DFT results

decomposition of SiHCl3* to SiCl3* + H* over silicon-terminated tetragonal MoSi2(112) with preadsorbed molybdenum (19.4 atoms/nm²), 1.24 nm² of surface per periodic cell / harmonic transition-state theory on rev-vdW-DF2 (remark: this method missed its lab check on clean surfaces' barriers; the path may rise further; only an estimate, as no saddle converged; may be too fast, as any rise to the separated fragments isn't counted; further bonds break past the saddle) / log10 of the reaction probability per collision from the gas (300 °C): 0.0
*HCOOH → *COOH + *H on C6H6*-precovered Mo(110), 1.7 C6H6* nm⁻², 1.75 nm² of surface per periodic cell / harmonic transition-state theory on rev-vdW-DF2 (remark: this method missed its lab check on clean surfaces' barriers; the barrier may be too high, as the path starts above the reactants' lowest state; any barrier to entering the layer is left out) / log10 of the reaction probability per collision from the gas (300 °C, if the layer doesn't block it): 0.0
the reaction SiH2I2* → SiHI2* + H* on Si-terminated TaSi2(10-12) precovered with 7.9 Br per nm², 1.53 nm² cell / harmonic transition-state theory on RPBE//rev-vdW-DF2 (remark: the layer has a lower arrangement that the search missed; the surface itself rearranges; the layer rearranges into a higher form than its reference, and a lower one may exist; may include a further rebuilding of the surface; the barrier may be far too high, as the top wasn't joined to the reactant; no saddle, as the path falls straight to the products) / log10 of the reaction probability per collision from the gas (300 °C, if the layer doesn't block it): -36.6
H2O* ⟶ OH* + H* on a 7.6 nm⁻² O-precovered, Si-terminated PtSi(011) surface (b < a < c), 1.58 nm² of surface per periodic cell / harmonic transition-state theory on rev-vdW-DF2 (remark: this method missed its lab check on clean surfaces' barriers; the layer has a lower arrangement that the search missed; the surface itself rearranges; counts from the reactant's rearranged layer; may include a further rebuilding of the surface; any barrier to entering the layer is left out; may be too fast, as any rise to the separated fragments isn't counted) / log10 of the reaction probability per collision from the gas (300 °C, if the layer doesn't block it): -0.2